Computed values

HfF4(-111), reaction Hf(hfac)3* + F* → Hf vacancy + HfF(hfac)3(g) at a top Hf atom (originally bonded to 6 F), 1.78 nm² cell
functional: ωB97M-V//r2SCAN+rVV10
remark: not checked against measurements; a state may be metastable
energy change on desorption of the etch product: 3.06 eV

AgCl(100), reaction Ag(Me2amd)* → Ag vacancy + Ag(Me2amd)(g) (Me2amd = N,N'-dimethylacetamidinate) at a top Ag atom (originally bonded to 4 Cl), 1.81 nm² cell
functional: rev-vdW-DF2//r2SCAN+rVV10
remark: not checked against measurements; the whole slab distorted, so it may not be the real surface
energy change on desorption of the etch product: 3.06 eV

α-AlF3(11-20), reaction Al(C2H5)3* → Al vacancy + Al(C2H5)3(g) at a top Al atom (originally bonded to 5 F), 1.39 nm² cell
functional: rev-vdW-DF2//r2SCAN+rVV10
remark: not checked against measurements; a state may be metastable
energy change on desorption of the etch product: 1.89 eV

β-ZrF4(100) slab, reaction Zr(NMe3)* + 4 F* → Zr vacancy + ZrF4(NMe3)(g) at a top Zr atom (originally bonded to 6 F), 1.54 nm² cell
functional: rev-vdW-DF2//r2SCAN+rVV10
remark: not checked against measurements
energy change on desorption of the etch product: 3.03 eV

β-PbF2(111) slab, reaction Pb(CO)* + 2 F* → Pb vacancy + PbF2(CO)(g) at a top Pb atom (originally bonded to 7 F), 1.35 nm² cell
functional: HSE06-D3(BJ)//r2SCAN+rVV10
remark: not checked against measurements; a state may be metastable; the vacancy's form may be peculiar to r2SCAN+rVV10
energy change on desorption of the etch product: 1.51 eV

fluorinated monoclinic ZrO2(-111), with 18.0 F per nm², reaction Zr(OCH3)2* + 2 F* → Zr vacancy + ZrF2(OCH3)2(g) at a top Zr atom (originally bonded to 6 F; already out on the surface, 6.4 Å from its lattice site), in a rebuilt form of the surface, 1.33 nm² cell
functional: ωB97M-V//r2SCAN+rVV10
remark: not checked against measurements; includes a rearrangement of the surface; the surface has many rebuilt forms, and lower ones may exist; the surface is metastable, as it has a lower form
energy change on desorption of the etch product: 3.39 eV

surface-chlorinated monoclinic HfO2(-111) (Cl coverage: 9.2 atoms/nm²), reaction Hf(NH2)4* → Hf vacancy + Hf(NH2)4(g) at a top Hf atom (originally bonded to 4 O and 3 Cl), 1.31 nm² cell
functional: rev-vdW-DF2//r2SCAN+rVV10
remark: not checked against measurements; includes the strain of a crowded layer; may include a rearrangement of the surface
energy change on desorption of the etch product: 3.96 eV

amorphous HfOF2, reaction Hf(NH3)* + 4 F* → Hf vacancy + HfF4(NH3)(g) at a top Hf atom (originally bonded to 6 F), 1.39 nm² cell
functional: RPBE//r2SCAN+rVV10
remark: not checked against measurements; a state may be metastable; one site of one small amorphous model
energy change on desorption of the etch product: 0.85 eV

fluorinated (110) face of rutile-phase SnO2 carrying 9.3 fluorine atoms per square nanometer, reaction Sn(C2H5)2* + 2 F* → Sn vacancy + SnF2(C2H5)2(g) at a top Sn atom (originally bonded to 5 O and 1 F), 1.29 nm² cell
functional: HSE06-D3(BJ)//r2SCAN+rVV10
remark: not checked against measurements; a state may be metastable; sensitive to the slab's thickness
energy change on desorption of the etch product: 3.04 eV

CuBr(110), reaction Cu(NH3)2* + Br* → Cu vacancy + CuBr(NH3)2(g) at a top Cu atom (originally bonded to 3 Br), 1.78 nm² cell
functional: RPBE//r2SCAN+rVV10
remark: not checked against measurements; a state is an ion pair, not a neutral adsorbed molecule; the whole slab distorted, so it may not be the real surface
energy change on desorption of the etch product: 0.87 eV

SrF2(111), reaction SrI* + F* → Sr vacancy + SrFI(g) at a top Sr atom (originally bonded to 7 F), 1.29 nm² cell
functional: HSE06-D3(BJ)//r2SCAN+rVV10
remark: not checked against measurements
energy change on desorption of the etch product: 6.60 eV